La3Ga (Pm-3m) (r2SCAN structure) was studied in DFT (PBEsol) (remark: the lattice has imaginary phonons at 295 K in one or more functionals), where its mean Fermi velocity equals 4.02 ×10⁵ m/s.

Within r2SCAN + SOC, Pd2Tl (Pnma, No. 62) (crystal structure from r2SCAN, cell edges b, a, c in order of increasing length) is found to have a mean Fermi velocity of 6.38 ×10⁵ m/s.

PdGa5 (I4/mcm, No. 140) (structure optimized with r2SCAN) was studied in DFT (PBEsol), where its mean Fermi velocity equals 9.43 ×10⁵ m/s.

Within DFT (r2SCAN), BaCd (Pm-3m) (r2SCAN structure) is found to have a mean Fermi velocity of 6.81 ×10⁵ m/s.

Within DFT (PBEsol), Lu4NiGa12 (Im-3m, No. 229) (structure optimized with r2SCAN) is found to have a mean Fermi velocity of 6.70 ×10⁵ m/s.

Within DFT (PBEsol), La2Zn3Ge6 (Cmcm, No. 63) (structure optimized with r2SCAN, axes chosen so that b > a > c) is found to have a mean Fermi velocity of 5.04 ×10⁵ m/s.

Within hybrid DFT (HSE06), orthorhombic Y3Ge5 (geometry optimized at the r²SCAN level, axis convention a < c < b) is found to have a mean Fermi velocity of 5.06 ×10⁵ m/s.

Ag5Pb2O6 (P-31m) (r2SCAN structure) was studied in DFT (r2SCAN), where its mean Fermi velocity equals 5.96 ×10⁵ m/s.

Within hybrid DFT (HSE06), YAlGe (Cmcm) (r2SCAN structure, axes a < c < b) is found to have a mean Fermi velocity of 8.40 ×10⁵ m/s.

Within r2SCAN + SOC, Ni13Ga9 (C2/m, No. 12) (r2SCAN-relaxed structure, b < c < a) is found to have a mean Fermi velocity of 3.30 ×10⁵ m/s.

Within r2SCAN + SOC, Al6Re (Cmcm, No. 63) (crystal structure from r2SCAN, cell edges b, a, c in order of increasing length) is found to have a mean Fermi velocity of 5.86 ×10⁵ m/s.

Ru3Sn7 (Im-3m) (r2SCAN structure) was studied in DFT (r2SCAN), where its mean Fermi velocity equals 4.19 ×10⁵ m/s.